First-principles data

Calculations on an In atom (with a share of the trapped electrons; neighbours O at 2.13, 2.13, 2.15 and 2.34 Å; nearest metal In at 2.92 Å; 5.3 Å from the defect) at interstitial H (charge -1; as a hydroxyl; nearest metals Zn at 2.4 Å, Ga at 2.6 Å, In at 2.6 Å, In at 2.9 Å and Zn at 3.2 Å) in amorphous-phase InGaZnO₄ with r²SCAN (remark: not checked against measurements; a learned potential made the glass; it may ionize in a larger cell; metals trap two of the electrons, and in HSE06 such forms are almost never as stable as charge +1; includes a lasting rearrangement of the glass; without the cell's charged background, about 0.2 eV higher per unit of positive charge; with the core hole its sign may differ) yield an In 1s binding energy shift without final-state effects, relative to the In average in the defect-free film of 0.47 eV and a defect-induced initial-state shift in the In 1s binding energy of the same atom of -0.13 eV.